Calculated properties

the reaction CH4* → CH3* + H* on Mo(321) precovered with 5.4 C per nm² (1.11 nm² cell) was studied in optB88-vdW//rev-vdW-DF2 (remark: the same calculation in rev-vdW-DF2 missed its lab check on clean surfaces' barriers; the layer has a lower arrangement that the search missed; the surface itself rearranges; counts from the reactant's rearranged layer; any barrier to entering the layer is left out), where its energy of the activated complex relative to the reactant in the gas phase equals 0.01 eV. Within RPBE//rev-vdW-DF2, the reaction Ru(C6H6)(chd)* → Ru(cyclo[CH2CHCHCHCHCH])(C6H6)* + H* on Ru(0001) precovered with 7.5 H per nm² (1.59 nm² cell, chd: 1,3-cyclohexadiene) (remark: any barrier to entering the layer is left out) is found to have an energy of the activated complex relative to the reactant in the gas phase of 1.25 eV. Rh(CH$_2$CHCH$_2$)$_3$* → Rh(CH$_2$CHCH$_2$)$_2$(CH$_2$CHCH)* + H* on Rh(111) precovered with 12.7 H/nm² (A = 1.57 nm²) was studied in RPBE//rev-vdW-DF2 (remark: any barrier to entering the layer is left out), where its energy of the activated complex relative to the reactant in the gas phase equals 1.08 eV.